First-principles data

4H-silicon carbide [P6<sub>3</sub>mc], S-on-C substitution paired with a native C interstitial, 4H polytype, charge +1, spin 1/2, on the hexagonal site of C, about C1 symmetry, nucleus: C with 1 C at 1.42 Å and 2 Si at 1.73 to 1.97 Å, part of the defect and with the most spin
functional: HSE06
principal ¹³C hyperfine coupling constant of smallest magnitude: -8.55 MHz
intermediate-magnitude principal value of the ¹³C hyperfine tensor: -10.3 MHz
largest-magnitude principal component of the carbon-13 HFC tensor: 134 MHz
core spin-polarisation contribution to the ¹³C Fermi contact term: -55.2 MHz